First-principles data

r²SCAN-D4/SMD//B3LYP-D4 run on aqueous-phase reaction SiH₃-SiH₃ + OH⁻ (Si–Si cleavage, Si cluster model), no further explicit waters, etchant at 1 mol/L, associative path (remark: this method missed its lab check; the change with temperature is unreliable; the vibrations don't confirm a saddle; with so few waters the barrier may be far off) finished: log10 of the Eyring rate constant per bond (s⁻¹) at 80 °C and 1 M etchant = 8.4
rev-vdW-DF2 run on reaction Ir(MeCp)(cod)* → Ir(cyclo[C(CH2)CHCHCHCH])(cod)* + H* on Ir(211) precovered with 5.5 H per nm², 1.82 nm² cell, cod: 1,5-cyclooctadiene (remark: this method missed its lab check on clean surfaces' barriers; an adsorbate's ring lies on the surface, and has nearly left its metal; the barrier may be far too high, as the path may not begin at the reactant's lowest pose) finished: barrier height from the adsorbed reactant to the transition state = 0.78 eV
RPBE//rev-vdW-DF2 run on atomic I adsorbed on Si-terminated tetragonal MoSi2(112) precovered with 3.6 (Cp) per nm², 1.65 nm² cell (remark: the same calculation in rev-vdW-DF2 missed its lab check on clean surfaces; the search may have missed a lower arrangement of the layer) finished: adsorption energy, with more negative values meaning stronger binding = -1.24 eV
PBEsol on HSE06 geometries run on sinoite (Si₂N₂O), F_{O}–P_{Si} center, charge +1, spin 1/2, about C1 symmetry, nucleus: P with 3 N at 1.64 to 1.65 Å, part of the defect and with the most spin finished: Voronoi spin population of the atom = 0.500 electrons
DD-RSH-CAM run on rhombohedral Bi2Te3 (R-3m), Ge on Te's site, on the 6c site with 3 Bi + 2 Te neighbours at a mean 3.36 Å finished: d_NN(Ge–Te) at q = +4 = 2.70 angstrom, magnitude of the Ge displacement from its lattice site for defect charge +4 = 2.11 angstrom, d_NN(Ge–Bi) at q = -1 = 2.89 angstrom, magnitude of the Ge displacement from its lattice site for defect charge -1 = 0.16 angstrom
r²SCAN+rVV10 run on layered hexagonal (held flat) Al₀.₆₇Sc₀.₃₃N with P on 2.08% of the anion sites, stress-free, one quasi-random Al32Sc16PN47 cell (remark: not checked against measurements) finished: E − E_wz = 116.0 meV per formula unit
DFT-HSE06 run on Si dangling bond (backed by two Si and one O) with P in place of the Si near the interface of SiO2 on Si0.75Ge0.25(001) strained to Si, 0.8 Å into the Si0.75Ge0.25 from interface 2 (remark: one site in one model) finished: net spin magnetic moment in charge state 0 = 0.00 μ_B, shortest bond length of the P atom, to O, charge state 0 = 1.650 angstrom, atomic charge of P in the intrinsic atomic orbital basis, charge state 0 = 0.35 e
DFT-HSE06 run on cubic indium aluminum arsenide InAl₃As₄ (P4̄3m, cubic), point defect Ti_{In}, an ordered alloy (remark: this method missed its lab check) finished: highest stable charge q = 1 e, lowest stable net charge = -1 e
LAK on r²SCAN geometries run on amorphous ternary oxide containing gallium and zinc in a mole ratio of 5 to 1, O atom (bonded to 3 Ga; 2.74 Å from the defect) at an O vacancy (charge +2; the missing O was bonded to 3 Ga; nearest metals Ga at 2.0 Å, Ga at 2.1 Å, Ga at 2.7 Å, Ga at 2.7 Å and Zn at 3.2 Å) (remark: such values missed their lab check; a learned potential made the glass) finished: NQCC C_Q for ¹⁷O = 4.20 MHz
DFT-PBEsol run on clean Mo(110), band of the skeletal bend at B bonded to two F and Mo (the higher in wavenumber of 2 such; one mode per cell) at the reacting site before the step F* + BF2* → BF3 (earlier: BF3 dissociates at its bond to F), 1.1 nm² cell (remark: not checked against measurements) finished: infrared band strength per cell for out-of-plane polarisation = 7.9 km/mol
DFT-r2SCAN run on Ir_i in amorphous SnO₂, charge -1, mean over cells (remark: a learned potential made the glass; charge or spin leaves the guest in some cells) finished: q_Bader(Ir) at the starting point of migration = 0.80 e, total magnetization at the starting point of the migration path = 0.0 μ_B, nearest-neighbour distance of Ir in the initial state of migration = 2.02 angstrom, E_strain(IS) of the amorphous host, migration = 4.20 eV
r²SCAN+rVV10 run on otherwise bare InAs(110), reaction Cl* + H* → HCl(g) (recombinative desorption) at two top atoms that face each other across a trough (In-Cl and As-H), 1.57 nm² cell finished: ZPVE correction to the activation barrier = -0.07 eV, zero-point vibrational contribution to the energy of reaction to the separated products = -0.04 eV
binary-encounter-Bethe (BEB) theory on G0W0 levels//ωB97X-D3(BJ) run on gaseous CH2NMe2, name: dimethylaminomethyl radical (remark: not checked against measurements) finished: total electron ionization cross section at 8 eV = 0.255 Å², total electron ionization cross section at 10 eV = 0.573 Å², total electron ionization cross section at 12 eV = 0.990 Å², total electron ionization cross section at 15 eV = 1.88 Å², total electron ionization cross section at 20 eV = 4.24 Å², total electron ionization cross section at 30 eV = 7.88 Å²
r²SCAN+rVV10 run on hydrogenated amorphous silicon carbonitride (SiCN:H) with 21% H (modelled as Si46N32C26H28), reaction Si-H + HCl → Si-Cl + H2 of one molecule with one Si-H bond, at one 1.49 Å bond picked for a low transition state and for a low product, with the attacked Si bonded to 1 H, 2 N and 1 C, and the leaving H to 1 Si (remark: this method missed its lab check on reaction energies; the glass is a bond-switching model; this glass's gap and easiest reactions may be those of defects) finished: ΔG of reaction with the byproduct outgassed at 25 °C, 1 bar per gas = -1.17 eV, ΔG of reaction with the byproduct outgassed at 400 °C, 1 bar per gas = -1.09 eV, ΔG of reaction with the byproduct outgassed at 900 °C, 1 bar per gas = -1.00 eV
ωB97M-V/C-PCM//B3LYP-D4 run on aqueous cleavage of the Si-N bond of Si(OPO(OH)2)(OH)2-NHSiH3 (a cluster model of nitride in phosphoric acid) by HO2⁻ (keeping its O-O bond), 3 further explicit waters, etchant at 1 mol/L, associative path (remark: this method missed its lab check) finished: ΔG(separated reactants → reactant complex) at 25 °C = -98.0 kJ mol⁻¹, first transition-state Gibbs energy referenced to infinitely separated reactants (silicon–oxygen bond formation and 2 hydrogen transfers, 25 °C) = -28.5 kJ mol⁻¹, free energy of the adduct intermediate relative to the isolated reactants at 25 °C = -79.7 kJ mol⁻¹, Gibbs free energy of TS2 (Si–N bond cleavage) relative to the separated reactants at 25 °C = -66.9 kJ mol⁻¹, product-complex free energy at 25 °C, referenced to the free reactants = -107.8 kJ mol⁻¹
binary-encounter-Bethe (BEB) theory on G0W0 levels//ωB97X-D3(BJ) run on gaseous ZrH3Cl, name: chlorotrihydridozirconium (remark: not checked against measurements) finished: total electron ionization cross section at 12 eV = 0.228 Å², total electron ionization cross section at 15 eV = 1.90 Å², total electron ionization cross section at 20 eV = 4.51 Å², total electron ionization cross section at 30 eV = 7.46 Å², total electron ionization cross section at 50 eV = 9.41 Å², total electron ionization cross section at 70 eV = 9.63 Å²
DD-PBE0 on HSE06 geometries run on 4H-SiC, S_{C}–S_{C} center, 4H polytype, charge +1, spin 1/2, on the hexagonal site of C and the quasi-cubic site of C, about Cs symmetry, nucleus: Si with 3 C at 1.84 to 1.86 Å and 1 S at 2.29 Å, with the most spin finished: Voronoi spin population of the atom = 0.234 electrons
PBE0-D3(BJ)//ωB97X-D3(BJ) run on gas-phase dissociative ionization e⁻ + WO2(NEt2)2 → WO(NEt2)2⁺ + O + 2 e⁻ (remark: not checked against measurements) finished: 0 K thermochemical limit for the reaction = 13.15 eV
PBEsol on HSE06 geometries run on HfZrO4 (Pc), W on Hf's site, polar orthorhombic phase, Hf and Zr in alternate (001) planes, charge 0, spin 1, about C1 symmetry, nucleus: O with 1 W at 2.08 Å, 2 Zr at 2.14 to 2.26 Å and 1 Hf at 2.26 Å, 2.08 Å from the atom with the most spin finished: isotropic hyperfine parameter a for ¹⁷O = 1.27 MHz, A_dip(¹⁷O) (A∥ = A_iso + 2A_dip) = 2.47 MHz, eQV_zz/h at the ¹⁷O nucleus = -2.60 MHz, Voronoi spin population of the atom = 0.066 electrons
ωB97X-D3(BJ) run on gas-phase proton-transfer reaction Ta(CH₃O)₂Br₃ + CH₃OH → Ta(CH₃O)₃Br₂ + HBr finished: Ta-O bond length in the first product (bond formed by the reaction) = 1.88 angstrom, Ta-O Mayer BO (bond formed, product 1) = 1.16, Hirshfeld charge of Ta in the first product = 0.72 e, length of the newly formed H–Br bond in the second product = 1.42 angstrom, Mayer bond order (MBO) of the newly formed H–Br bond in the second product = 0.99
optB88-vdW//rev-vdW-DF2 run on adsorbed NH on Al/Cu-terminated η2-CuAl(001), axes b < c < a, 1.23 nm² cell (remark: not checked against measurements) finished: mean reaction energy per adsorbate for forming the adlayer from NH₃(g) and H₂(g), at 0.8 nm⁻² = -0.41 eV
DFT-HSE06 run on a C vacancy near the interface of Al2O3 on 4H-SiC(0001), 1.4 Å into the 4H-SiC from interface 1, the Si face, (0001), of 4H-SiC against Al2O3, at a site bonded to 4 Si (remark: one site in one model; a metastable level; this method missed its lab check) finished: optical charge-transition level from charge -1 to 0, relative to the 4H-SiC VBM = 1.90 eV, energy gained by relaxing the defect in charge state 0 from the geometry of charge state -1 = 1.22 eV, ΔQ (0/-1) = 3.3 amu^½ Å
DFT-r2SCAN run on ZrSiO4 (I41/amd), Cd on Si's site finished: unpaired-electron count n_unp at a net charge of +2 = 0.0, unpaired-electron count n_unp at a net charge of +1 = 1, unpaired-electron count n_unp at a net charge of -1 = 1, unpaired-electron count n_unp at a net charge of -2 = 0.0, local magnetic moment on the Cd atom in charge state +1, within its PAW sphere = 0.00 μ_B, local magnetic moment on the Cd atom in charge state -1, within its PAW sphere = 0.14 μ_B
HSE06 on r²SCAN geometries run on amorphous In-Ga-Zn oxide (In:Ga:Zn = 1:2:1), Ga atom (with a share of the trapped electrons; neighbours O at 1.92, 1.92 and 1.99 Å; nearest metal In at 2.72 Å; 2.61 Å from the defect) at interstitial H (charge -1; as a hydroxyl; nearest metals Ga at 2.3 Å, Ga at 2.4 Å, In at 2.5 Å, Ga at 2.6 Å and In at 2.9 Å) (remark: such values missed their lab check; a learned potential made the glass; metals trap two of the electrons, and in HSE06 such forms are almost never as stable as charge +1; includes a lasting rearrangement of the glass) finished: ⁷¹Ga C_Q = 24.6 MHz, electric-field-gradient (EFG) asymmetry η = 0.64
DFT-r2SCAN run on amorphous ternary oxide containing gallium and zinc in a mole ratio of 1 to 5, O vacancy (charge +1; the missing O was bonded to 1 Ga and 3 Zn; nearest metals Ga at 1.7 Å, Zn at 2.0 Å, Zn at 2.6 Å, Zn at 2.8 Å and Ga at 3.2 Å) (remark: not checked against measurements; a learned potential made the glass; this form is never the stable one in HSE06) finished: standard deviation of the full EPR spectrum due to In, Ga and H hyperfine splittings = 79.5 mT, residual In, Ga and H hyperfine-induced ESR width without the dominant nucleus (SD of the full spectrum about its centre) = 1.5 mT, spin participation number divided by the number of atoms in the cell (N ≈ 150) = 0.042
DD-PBE0 on HSE06 geometries run on monoclinic Ga₂O₃, Fe_{Ga}–Li_{Ga} center, charge +1, spin 3, on the Ga site with 4 O at a mean 1.84 Å and the Ga site with 6 O at a mean 2.00 Å, about C1 symmetry, nucleus: O with 2 Ga at 1.89 to 2.01 Å and 1 Li at 1.92 Å, 3.54 Å from the atom with the most spin finished: isotropic hyperfine parameter a for ¹⁷O = -10.6 MHz, A_dip(¹⁷O) (A∥ = A_iso + 2A_dip) = -21.0 MHz, eQV_zz/h at the ¹⁷O nucleus = -12.3 MHz, Voronoi spin population of the atom = 0.820 electrons
HSE06 ΔSCF on r²SCAN geometries run on amorphous 1:4:1 indium-gallium-zinc oxide, Ga atom (neighbours O at 1.87, 1.87, 1.91 and 2.01 Å; H at 1.80 Å; nearest metal In at 2.95 Å; 1.8 Å from the defect) at interstitial H (charge -1; as H on metal; nearest metals Ga at 1.8 Å, In at 1.9 Å, Ga at 2.8 Å, Ga at 3.0 Å and Zn at 3.2 Å) (remark: not checked against measurements; a learned potential made the glass; usually not the lowest form at this charge; without the cell's charged background, about 0.2 eV higher per unit of positive charge) finished: ΔE_B(Ga 2p) with respect to the pristine-film Ga average = -0.17 eV
LAK ΔSCF on r²SCAN geometries run on amorphous 3:1:2 indium-gallium-zinc oxide, metal atom (of those within 4 Å) whose 1s level changes most at an O vacancy (charge +2) (remark: not checked against measurements; a learned potential made the glass; some sites aren't minima in HSE06; some sites include a lasting rearrangement of the glass) finished: In 3d binding energy shift scatter (1σ, 17 sites where the selected atom is In) = 0.22 eV
DFT-r2SCAN run on amorphous 3:2:1 indium-gallium-zinc oxide, In atom (bonded to 5 O at 2.12 to 2.37 Å), defect-free, quenched sample 6 (remark: such values missed their lab check, which had only other elements; a learned potential made the glass; the sign means little, as η is near 1) finished: ¹¹⁵In C_Q = -170 MHz, electric-field-gradient (EFG) asymmetry η = 0.98
HSE06 on r²SCAN geometries run on amorphous In-Zn oxide (In:Zn = 5:1), O atom (bonded to 2 In and 1 Zn; 3.82 Å from the defect) at an O vacancy holding one H (charge -1; as H on metal; the missing O was bonded to 4 In; nearest metals In at 2.0 Å, In at 2.2 Å, In at 2.3 Å, In at 2.4 Å and Zn at 3.3 Å) (remark: such values missed their lab check; a learned potential made the glass; it may ionize in a larger cell; metals trap two of the electrons, and in HSE06 such forms are almost never as stable as charge +1) finished: NQCC C_Q for ¹⁷O = 4.70 MHz
r²SCAN+rVV10 run on clean InN(10-10), reaction H2O(g) → OH* + H* (dissociative adsorption; OH goes to the In atom and H to the N atom) at two top atoms that face each other across a trough (bare In and bare N), 1.61 nm² cell (remark: not checked against measurements) finished: reactant adsorption energy (negative if bound) = -0.87 eV, E_rxn (product vs. separated reactants) = -2.09 eV
BEEF-vdW + harmonic transition-state theory on rescaled rev-vdW-DF2 geometries and vibrations run on B out-diffusion at Si-terminated ZrSi₂(021), axes c < a < b, 1.6 B atoms/nm², from its most stable site 2.58 to 5.16 Å deep to that up to 2.58 Å deep (remark: not checked against measurements; metastable, as a structure with a displaced host atom lies lower; the saddle leads to a state with a displaced host atom) finished: log10 of the rate coefficient in 1/s at 200 °C = 5.6, log10 of the rate coefficient in 1/s at 300 °C = 6.9, log10 of the rate coefficient in 1/s at 400 °C = 7.7